{"compound": "LiPtScSn", "space_group": "#216", "method": "DFT (PBEsol)", "static dielectric constant": 24.0}
{"compound": "CdHfO3", "space_group": "R-3", "method": "DFT (r2SCAN)", "static dielectric constant": 15.2}
{"compound": "Cu2O2Sr", "space_group": "#141", "system": "[110] axis strained uniaxially by +1.6%", "method": "DFT (PBEsol)", "static dielectric constant": 15.4}
{"compound": "Ba2BrClO2Zn", "space_group": "#107", "method": "r2SCAN+D3(BJ)-ATM", "static dielectric constant": 12.1}
{"compound": "baddeleyite-type NOTa", "system": "(010) in-plane biaxial strain of +0.8%", "method": "DFT (PBEsol)", "static dielectric constant": 26.4}
{"compound": "CdSe6Zn5", "space_group": "#156", "system": "same cell size and shape as MgZn5Se6", "method": "DFT (PBEsol)", "remark": "doubtful", "static dielectric constant": 10.1}
{"compound": "Cd2GaKSe4", "space_group": "#82", "method": "DFT (r2SCAN)", "remark": "doubtful", "static dielectric constant": 9.5}
{"compound": "Mg6S2SeTe3", "space_group": "#8", "method": "DFT (PBEsol)", "static dielectric constant": 7.8}
{"compound": "Al3As6GaIn2", "space_group": "#157", "method": "DFT (PBEsol)", "remark": "doubtful", "static dielectric constant": 13.6}
{"compound": "ordered Cs1.5Rb0.5Se", "space_group": "#115", "system": "pressurized to 0.5 GPa", "method": "r2SCAN+D3(BJ)-ATM", "static dielectric constant": 5.9}
{"compound": "IO6PtRb", "space_group": "#149", "system": "(11-20) in-plane biaxial strain of +0.8%", "method": "DFT (PBEsol)", "static dielectric constant": 7.4}
{"compound": "orthorhombic bismuth metasilicate", "space_group": "#36", "system": "[100] axis strained uniaxially by -1%", "method": "DFT (r2SCAN)", "static dielectric constant": 34.7, "lab value": "unstrained Bi2SiO5 (orthorhombic, Cmc21): static permittivity = 30"}
{"compound": "KHF2", "space_group": "R-3m", "method": "DFT (PBEsol)", "static dielectric constant": 4.7}
{"compound": "In2N7Sc3Y2", "space_group": "#160", "method": "DFT (r2SCAN)", "static dielectric constant": 46.0}
{"compound": "AlLiSe4Zn2", "space_group": "#82", "method": "r2SCAN+D3(BJ)", "static dielectric constant": 8.1}
{"compound": "Al2O7Si2", "space_group": "#12", "method": "DFT (r2SCAN)", "static dielectric constant": 12.2}
{"compound": "LiNbO3-type zinc tin trioxide", "system": "[1-100] axis strained uniaxially by +3%", "method": "DFT (r2SCAN)", "static dielectric constant": 16.8}
{"compound": "sodium hydride (NaH)", "space_group": "#194", "method": "DFT (PBEsol)", "static dielectric constant": 10.3}
{"compound": "Ag3LiSe4Zr", "space_group": "#215", "method": "DFT (r2SCAN)", "static dielectric constant": 9.5}
{"compound": "BeCdMg4Te6", "space_group": "#8", "method": "DFT (r2SCAN)", "static dielectric constant": 8.1}
{"compound": "aluminium niobate (AlNbO4)", "space_group": "#216", "method": "PBEsol+U", "static dielectric constant": 3.9, "lab value": "AlNbO4 (C2/m): static permittivity = 12 (ceramic, microwave frequency)"}
{"compound": "H4PtSr", "space_group": "#71", "method": "DFT (PBEsol)", "static dielectric constant": 12.4}
{"compound": "Rb2Cd2F4BrCl", "space_group": "I4mm", "method": "r2SCAN+D4", "static dielectric constant": 5.0}
{"compound": "AlMg2NaTe4", "space_group": "#121", "method": "DFT (r2SCAN)", "static dielectric constant": 7.3}
{"compound": "CaY2TiO6", "space_group": "R3", "method": "DFT (PBEsol)", "static dielectric constant": 19.3}
{"compound": "CsRbLiAlH6", "space_group": "P3m1", "method": "DFT (PBEsol)", "static dielectric constant": 8.0}
{"compound": "KRbS5", "space_group": "#8", "system": "pressurized to 4.5 GPa", "method": "DFT (r2SCAN)", "static dielectric constant": 5.8}
{"compound": "CuPS3", "space_group": "#136", "system": "+3.6% [001] uniaxial strain, lateral dimensions fixed", "method": "DFT (r2SCAN)", "static dielectric constant": 8.6}
{"compound": "H6RuSrZn", "space_group": "#160", "method": "DFT (PBEsol)", "static dielectric constant": 18.9}
{"compound": "LiS2Sc", "space_group": "#156", "method": "DFT (r2SCAN)", "static dielectric constant": 13.3}
{"compound": "S2Sc2Se", "space_group": "#6", "method": "r2SCAN+D3(BJ)-ATM", "static dielectric constant": 16.2}
{"compound": "ordered Rb1.5K0.5S", "space_group": "#115", "method": "BLYP", "static dielectric constant": 7.0}